With PBEsol on r²SCAN geometries, we obtain for Ga diffusing by the vacancy mechanism in TaN in P-6m2 (on N's site, paired with a vacancy of N, rich limits set by the pure elements or spontaneous vacancies, ignoring other compounds) (remark: the same calculation in r2SCAN missed its lab check; may not be converged with the cell's size; diffusion in real samples may be far faster) an activation energy of diffusion with equilibrium vacancies, Ta-rich of 5.39 eV and an activation energy of diffusion with equilibrium vacancies, N-rich of 8.06 eV.
With PBEsol, we obtain for the band of the bend of SeH bonded to Hf (mixed with the torsion of OH bonded to Si; one mode per cell) at the reacting site after the step O-HfCl3* + H2Se → O-HfCl2(SeH)* + HCl (earlier: HfCl4 binds at O-H and loses Cl as HCl) on α-cristobalite SiO2(101) surface with 4.9 single silanol groups per nm² (1.6 nm² cell) (remark: not checked against measurements; the product may have lower forms; less sure, as it couples to atoms that were held) an infrared band strength per cell for out-of-plane polarisation of 0.2 km/mol.